bare Cu(111) slab, adsorbed product of the step B2H6 → H* + B2H5* (B2H6 dissociates at its B-H bond), coverage 1.14 per nm² by r2SCAN on r2SCAN+rVV10 geometries (remark: the product may have lower forms) → Φ_(surface+adsorbate) 4.74 eV
bare Pt(111) slab, adsorbed product of the step CoCp(CO)2 → Co(C5H5)(CO)* + CO*, coverage 0.94 per nm² by r2SCAN on r2SCAN+rVV10 geometries (remark: not fully relaxed in its magnetic state; the product may have lower forms) → Φ_(surface+adsorbate) 4.85 eV
bare Mo(110) slab, intact adsorbed SiF2, coverage 0.89 per nm² by r2SCAN on r2SCAN+rVV10 geometries → Φ_(surface+adsorbate) 5.01 eV
bare Al(111), adsorbed product of the step WCl4* → WCl3* + Cl* (earlier: WCl5 dissociates at its bond to Cl), coverage 0.91 per nm² by r2SCAN on r2SCAN+rVV10 geometries (remark: the product may have lower forms) → Φ_(surface+adsorbate) 4.82 eV
bare Co(0001), adsorbed product of the step W(CO)5* → W(CO)4* + CO* (earlier: W(CO)6 dissociates at its bond to CO), coverage 1.19 per nm² by r2SCAN on r2SCAN+rVV10 geometries (remark: the product may have lower forms) → Φ_(surface+adsorbate) 5.84 eV
clean TiN(100), adsorbed product of the step Si2H6 → SiH3* + SiH3*, coverage 0.86 per nm² by r2SCAN on r2SCAN+rVV10 geometries (remark: the product may have lower forms) → Φ_(surface+adsorbate) 3.36 eV